Calculated properties

Q: What does DFT (r2SCAN) give for an O atom (bonded to 3 Ga and 1 Zn; to 2 Ga and 1 Zn without the defect; 2.59 Å from the defect) at interstitial H (charge -1; as H on metal; nearest metals Ga at 1.7 Å, Ga at 1.7 Å, Ga at 2.8 Å, Ga at 3.1 Å and Zn at 3.3 Å) in amorphous In-Ga-Zn-O (In:Ga:Zn = 2:1:1) (remark: not checked against measurements; a learned potential made the glass; usually not the lowest form at this charge; without the cell's charged background, about 0.2 eV higher per unit of positive charge; with the core hole its sign may differ)?
A: The initial-state O 1s core-level shift (CLS) from the mean O binding energy in the defect-free film is 0.15 eV and the defect-induced initial-state shift in the O 1s binding energy of the same atom is 0.31 eV.

Task: estimate the DFT (r2SCAN) result for an O atom (bonded to 2 Ga and 1 Zn; 3.57 Å from the defect) at an O vacancy (charge 0; the missing O was bonded to 1 Ga and 2 Zn; nearest metals Ga at 1.5 Å, Zn at 1.7 Å, Zn at 1.9 Å, Ga at 2.7 Å and Ga at 2.7 Å) in amorphous InGaZnO4 (cooled at 270 K/ps) (remark: not checked against measurements; a learned potential made the glass; includes a lasting rearrangement of the glass; with the core hole its sign may differ).
Answer: initial-state O 1s core-level shift (CLS) from the mean O binding energy in the defect-free film 0.00 eV and defect-induced initial-state shift in the O 1s binding energy of the same atom 0.01 eV

Q: What does DFT (r2SCAN) give for an O atom (bonded to 4 In; 3.34 Å from the defect) at an O vacancy (charge 0; the missing O was bonded to 4 In; nearest metals In at 1.9 Å, In at 2.0 Å, In at 2.6 Å, In at 2.6 Å and In at 3.6 Å) in amorphous In-Ga-Zn-O (In:Ga:Zn = 3:1:1) (remark: not checked against measurements; a learned potential made the glass; with the core hole its sign may differ)?
A: The initial-state O 1s core-level shift (CLS) from the mean O binding energy in the defect-free film is -0.05 eV and the defect-induced initial-state shift in the O 1s binding energy of the same atom is -0.08 eV.

Task: estimate the DFT (r2SCAN) result for an O atom (bonded to 2 In and 1 Zn; 3.29 Å from the defect) at an O vacancy (charge +2; the missing O was bonded to 3 In and 1 Zn; nearest metals In at 2.3 Å, In at 2.4 Å, In at 2.4 Å, Zn at 2.7 Å and Ga at 3.6 Å) in amorphous In-Ga-Zn oxide (In:Ga:Zn = 4:1:1) (remark: not checked against measurements; a learned potential made the glass; includes a lasting rearrangement of the glass; without the cell's charged background, about 0.2 eV higher per unit of positive charge; with the core hole its sign may differ).
Answer: initial-state O 1s core-level shift (CLS) from the mean O binding energy in the defect-free film -0.31 eV and defect-induced initial-state shift in the O 1s binding energy of the same atom 0.02 eV